DFT results

At the derived from HSE06, and from the study of self-trapping (r2SCAN, with the carrier's self-interaction removed), with any spin-orbit correction level, Ba2TiO3(O2) in P212121 shows a calculated E$_{g}$ (incl. any SOC shift) − STH level depth of 3.30 eV.

According to derived from HSE06, and from the study of self-trapping (r2SCAN, with the carrier's self-interaction removed), with any spin-orbit correction, Dy$_{8}$Si$_{8}$O$_{27}$ in P2/m, no. 10 (remark: 4f levels left out) has a calculated E$_{g}$ (incl. any SOC shift) − STH level depth of 2.18 eV.